Cd4MgTe5 in #119, biaxially strained by -3% in the (001) plane, cell otherwise fixed
functional: HSE06
theoretical band-gap energy: 1.98 eV

AgF in #194, biaxially strained by +2.4% in the (0001) plane, cell otherwise fixed
functional: PBEsol
lowest zone-centre optic mode frequency (negative when imaginary): 43.24 cm^-1